First-principles data

VAg2TlCl6 (P1) | r2SCAN+U+rVV10 | magnetic moment: 0.20 μB per atom
VO(SO4)·5H2O (Pmn21) | r2SCAN+U+rVV10 | magnetic moment: 0.05 μB per atom
Tl2TcBr2Cl4 (I4/mmm) | r2SCAN+rVV10 | magnetic moment: 0.00 μB per atom
Zn5Au3Zr2 (Cmc21) | DFT-r2SCAN | magnetic moment: 0.04 μB per atom
RhSc4 (I4/m) | DFT-r2SCAN | magnetic moment: 0.00 μB per atom
TiCuGa (P-6m2) | DFT-r2SCAN | magnetic moment: 0.00 μB per atom
FeSrF5 (Cm) | r2SCAN+U | magnetic moment: 0.00 μB per atom
MnPt8Cu2 (C2/m) | DFT-r2SCAN | magnetic moment: 0.00 μB per atom
Ir2RhY3 (Cmmm) | DFT-r2SCAN | magnetic moment: 0.00 μB per atom
In4MnMgS8 (R3m) | DFT-r2SCAN | magnetic moment: 0.00 μB per atom
MnFe14Ga (Cmmm) | DFT-r2SCAN | magnetic moment: 2.48 μB per atom
NiCo3 (P63/mmc) | DFT-r2SCAN | magnetic moment: 1.51 μB per atom
Bi3Ca6O (Cmc21) | r2SCAN+rVV10 | magnetic moment: 0.06 μB per atom
CsSrCrCl6 (P312) | r2SCAN+U+rVV10 | magnetic moment: 0.33 μB per atom
Rb2Ba3US6 (C2/m) | r2SCAN+rVV10 | magnetic moment: 0.00 μB per atom
SnAgLa2 (P21/m) | DFT-r2SCAN | magnetic moment: 0.24 μB per atom
CrTiO3 (P1) | r2SCAN+U | magnetic moment: 0.00 μB per atom
UCeKS4 (Imma) | r2SCAN+rVV10 | magnetic moment: 0.29 μB per atom
MnRh2Pt8 (C2/m) | DFT-r2SCAN | magnetic moment: 0.00 μB per atom
CoZr (Pnma) | DFT-r2SCAN | magnetic moment: 0.00 μB per atom
AlPtIrMn (I-4m2) | DFT-r2SCAN | magnetic moment: 0.00 μB per atom
IrCo2 (Cmcm) | DFT-r2SCAN | magnetic moment: 1.52 μB per atom
CoZnCuF6 (C2/c) | r2SCAN+U | magnetic moment: 0.00 μB per atom
V2LiO2F3 (Cc) | r2SCAN+U | magnetic moment: 0.00 μB per atom